Computed values

freestanding (111)-oriented HfO2 thin film 6 cation layers thick, cut from the ferroelectric orthorhombic Pca2_1 phase, polar axis c, 1×2 cell, with 2 × (OH⁻ added on the positive face and H⁺ added on the negative face), doped with 2 Al for Hf and 1 O vacancy per 90 Å² cell, dopants in the outermost cation layer at the polarization's positive face; r2SCAN+rVV10 (remark: this method missed its lab check; includes a lasting rearrangement of the host); segregation energy relative to the film center (negative = favorable): -1.350 eV per Al
freestanding rutile-type TiO2 (P42/mnm) nanosheet with (110) faces and a thickness of 6 cation layers, 2×1 cell, bare, doped with 1 Al for Ti and 1 interstitial H per 38 Å² cell, dopants in the second cation layer; r2SCAN on r2SCAN+rVV10 geometries (remark: the same calculation in r2SCAN+rVV10 missed its lab check); segregation energy relative to the film center (negative = favorable): -0.175 eV per Al